DFT results

α-cristobalite SiO2(101) surface with 4.9 single silanol groups per nm², band of the Hf-O stretch of OH bonded to Hf (mixed with the motion of the slab's own bonds; the highest in wavenumber of 3 such; one mode per cell) at the reacting site before the step Hf-O-H* + TiCl4 → Hf-O-TiCl3* + HCl (earlier: HfCl4 binds at O-H and loses Cl as HCl, then H2O replaces the grafted group's Cl with OH, releasing HCl (three times)), cell covering 1.6 square nanometres by rev-vdW-DF2 (remark: such values missed their lab check in r2SCAN+rVV10; less sure, as it couples to atoms that were held) → ν̃_harm 684 cm^-1